- NbRe2S4Se2 (P3m1, No. 156): vdW-DF2 (remark: doubtful: it includes the strain energy of another functional's geometry) formation energy from the elements -0.45 eV per atom
- Mg2Hf4CN (P-3m1, No. 164): PET-OMAD-S (machine-learned potential) formation energy from the elements -0.74 eV per atom
- intermetallic Cu3Mg (Pm-3m, No. 221): DFT-r2SCAN formation energy from the elements -0.03 eV per atom
- lanthanum yttrium scandium oxide LaYSc2O6 (P4/mmm, No. 123): mBEEF formation energy from the elements -3.48 eV per atom
- Ba4SnBr10 (I4/m): DFT-PBEsol formation energy from the elements -2.09 eV per atom
- manganese germanide MnGe (P2_13, No. 198): PET-OMat-S (machine-learned potential) formation energy from the elements -0.15 eV per atom
- C12H12Cl12 (P-1, No. 2): SCAN (remark: doubtful: it includes the strain energy of another functional's geometry) formation energy from the elements -0.22 eV per atom
- AgCuCdSiTe4 (I-4, No. 82): PET-OMat-S (machine-learned potential) formation energy from the elements -0.18 eV per atom
- cerium nickel boride CeNi3B2 (P6/mmm, No. 191): SOGGA formation energy from the elements -0.41 eV per atom
- intermetallic Mg4Au3In (R-3m, No. 166): r²SCAN+rVV10 (remark: doubtful: it includes the strain energy of another functional's geometry) formation energy from the elements -0.48 eV per atom
- V3Cr2 (I4/mmm): DFT-PBEsol formation energy from the elements -0.07 eV per atom
- Pb2ZnSnSe2S2 (Pm, No. 6): DFT-r2SCAN (remark: doubtful: it includes the strain energy of another functional's geometry) formation energy from the elements -0.55 eV per atom
- cadmium zinc oxide CdZn7O8 (P3m1, No. 156): MACE-MPA-0 (machine-learned potential) formation energy from the elements -1.50 eV per atom
- WSnS2Se2 (P3m1, No. 156): rev-vdW-DF2 formation energy from the elements -0.35 eV per atom
- intermetallic La2MnIr2 (C2/m, No. 12): DFT-HSE06 (remark: doubtful: it includes the strain energy of another functional's geometry) formation energy from the elements -0.63 eV per atom
- intermetallic Sc2Fe17 (R-3m, No. 166): DFT-r2SCAN (remark: doubtful: it includes the strain energy of another functional's geometry) formation energy from the elements 0.08 eV per atom
- Fr3KBrCl3 (Amm2, No. 38): PET-MAD-S 1.6 (machine-learned potential) formation energy from the elements -2.08 eV per atom
- Sr2MgAl3 (Cm): DFT-PBEsol formation energy from the elements -0.20 eV per atom
- Mo3Au (Pm-3n): PET-OMat-S (machine-learned potential) formation energy from the elements 0.16 eV per atom
- intermetallic Sc3CoZn2 (P4/mmm, No. 123): DFT (LDA) formation energy from the elements -0.39 eV per atom
- intermetallic Ti2AuAg (I4/mmm, No. 139): MACE-MPA-0 (machine-learned potential) formation energy from the elements -0.15 eV per atom
- Ti2MnFeIr2Al2 (P-4m2, No. 115): DFT-HSE06 (remark: doubtful: it includes the strain energy of another functional's geometry) formation energy from the elements -0.65 eV per atom
- Cs3NaTe4 (Immm): AM05 (remark: doubtful: it includes the strain energy of another functional's geometry) formation energy from the elements -0.78 eV per atom
- vanadium gold aluminum germanide V4AuAlGe2 (P-6m2, No. 187): DFT (LDA) formation energy from the elements -0.01 eV per atom
- K2H4CoTe2O10 (P-1, No. 2): DFT-PBEsol formation energy from the elements -1.16 eV per atom
- WCo3 (R-3m): DFT-r2SCAN formation energy from the elements 0.09 eV per atom
- intermetallic AgGa6Sn (P4/mmm, No. 123): PET-MAD-S 1.6 (machine-learned potential) formation energy from the elements 0.15 eV per atom
- Zr3SSe3Te2 (P3m1, No. 156): HSE06+D3(BJ) (remark: doubtful: it includes the strain energy of another functional's geometry) formation energy from the elements -1.40 eV per atom
- Ti2Rh2In (P4/mbm): DFT-r2SCAN formation energy from the elements -0.69 eV per atom
- CdHg2Zn2Te5 (R3m): r²SCAN+D3(BJ) formation energy from the elements -0.36 eV per atom
- indium gallium antimonide In4GaSb5 (I-4, No. 82): DFT-PBEsol formation energy from the elements -0.08 eV per atom
- nickel molybdenum fluoride NiMoF6 (R-3, No. 148): WC (remark: doubtful: it includes the strain energy of another functional's geometry) formation energy from the elements -2.12 eV per atom